First-principles data

fluorite-type CoSi2 (Fm-3m), interstitial B
functional: r²SCAN
remark: with one Co atom pushed out of its site, with the framework broken
binding energy of a single interstitial B atom: -1.51 eV

LaMgGeSi (I41/amd), interstitial B
functional: r²SCAN
remark: with the framework broken
binding energy of a single interstitial B atom: -2.14 eV

Mg3Te2Se (Cc, #9), B interstitial (B_i)
functional: r²SCAN+rVV10
binding energy of a single interstitial B atom: -4.41 eV
relaxation volume of one B interstitial: -1.5 Å3
net spin moment change of the simulation cell after inserting one boron atom: 1 Bohr magnetons

weberite-type La3TaO7 (Cmcm, #63), B interstitial (B_i)
functional: r²SCAN
binding energy of a single interstitial B atom: -3.25 eV
relaxation volume of one B interstitial: 23.8 Å3
net spin moment change of the simulation cell after inserting one boron atom: 1 Bohr magnetons

Sr7Nb6O21 (R-3, #148), B interstitial (B_i)
functional: r²SCAN
binding energy of a single interstitial B atom: -1.19 eV
relaxation volume of one B interstitial: 5.6 Å3
net spin moment change of the simulation cell after inserting one boron atom: 0.00 Bohr magnetons

Pt8Ga (I4/mmm, #139), B interstitial (B_i)
functional: r²SCAN
binding energy of a single interstitial B atom: 0.20 eV
relaxation volume of one B interstitial: 10.1 Å3
net spin moment change of the simulation cell after inserting one boron atom: 0.00 Bohr magnetons

Zr4AlC2 (Cmcm), interstitial B
functional: r²SCAN
binding energy of a single interstitial B atom: -0.96 eV
relaxation volume of one B interstitial: 6.5 Å3
net spin moment change of the simulation cell after inserting one boron atom: 0.00 Bohr magnetons

hexagonal Nb5Si3, B interstitial (B_i)
functional: r²SCAN
binding energy of a single interstitial B atom: 2.80 eV
relaxation volume of one B interstitial: 2.4 Å3
net spin moment change of the simulation cell after inserting one boron atom: 0.00 Bohr magnetons